First-principles data

| crystal | space group | system | theory | remark | result |
|---|---|---|---|---|---|
| Nb2WMo2S10 | Cm, #8 | 2D sheet, 2 monolayers | r2SCAN+D3(BJ) | - | workfunction 6.1 eV |
| L12 TaRh3 | Pm-3m, #221 | manganese on the tantalum site (Mn_Ta), 1 out of 8 | BEEF-vdW | doubtful: it includes the strain energy of another functional's geometry | substitutional energy 3.1 eV |
| MoPt2S5Te | Cm, #8 | - | MS-B86bl | doubtful: it includes the strain energy of another functional's geometry | formation energy per atom -0.2 eV atom⁻¹ |
| ZrGeSSe3 | Cmc2_1, #36 | yttrium on the zirconium site (Y_Zr), 1 out of 6 | r2SCAN+D3(BJ) | - | lattice parameter a 3.729 Å; lattice constant b 14.82 Å; lattice constant c 10.50 Å; ⟨d⟩ from the doped site to its 8 NNs 2.855 Å; change in average atomic volume 1.004 % |
| Nb6Si3S3TeSe2 | P31m, #157 | - | SCAN+rVV10 | doubtful: it includes the strain energy of another functional's geometry | ΔE_mix vs. P3m1 Nb2SiSTe and P3m1 Nb2SiSSe 1.447 meV atom⁻¹ |
| Ge7S3Se4 | Cm | neutral Se-on-S antisite (site 1 of 3), 42-atom cell, from the pure elements | SevenNet-l3i5 (machine-learned potential) | doubtful: it relaxed to a cell whose proportions differ from the given one's by over 8% | E_form 0.0 eV |
| Ba2Ir4CuSb3 | P-4m2, #115 | - | DFT (r2SCAN) | - | lattice parameter a 4.461 Å; lattice constant c 11.04 Å; theoretical density 11.13 g/cm³; average nearest-neighbor distance 2.795 Å; Ba–neighbour distance averaged over the 16 closest atoms 3.488 Å |
| Sr5MgZn2 | Fmmm, #69 | neutral magnesium on the zinc site (Mg_Zn), pure-element reservoirs, 32-atom supercell | hybrid DFT (HSE06) | doubtful: it includes the strain energy of another functional's geometry | E_form 0.4 eV |